r2SCAN ΔSCF on r2SCAN+rVV10 geometries run on unfunctionalized (10-10) face of ZnO in the wurtzite structure, surface Zn atom (bonded to 3 O, and to O of the adsorbate; level with the adsorbate-free surface's top heavy atom) beside intact adsorbed MoO2Cl2, 0.75 nm⁻² coverage (remark: its lab check passed, but had no case like this; partly dissociated, with a bond stretched by over 18%; its calibration, in a metal, may not carry over; at best metastable, as a reacted form is lower) finished: Zn 2p3/2 binding energy (referenced to the vacuum level of the adsorbate-free surface, calibrated to one measured line) = 1026.31 eV